First-principles data

Pentakis(dimethylamido)tantalum adsorbed on a full inhibitor layer of bis(dimethylamino)dimethylsilane (bound by SiMe2(NMe2)2 + H* → SiC4H12N* + C2H7N; 2.1 per nm²) on a-SiO2 (4.1 OH/nm²) (1.45 nm² cell) was studied in transition-state theory on ωB97M-V//r2SCAN+rVV10 (remark: not checked against measurements; one patch of a glass that a learned potential made; the slab has a lower form; with estimated vibrations), where its Arrhenius activation energy of molecular desorption (250 °C) equals 0.80 eV, its log10 of the rate constant of molecular desorption in s⁻¹ (150 °C) equals 10.1 and its log10 of the rate constant of molecular desorption in s⁻¹ (250 °C) equals 11.9.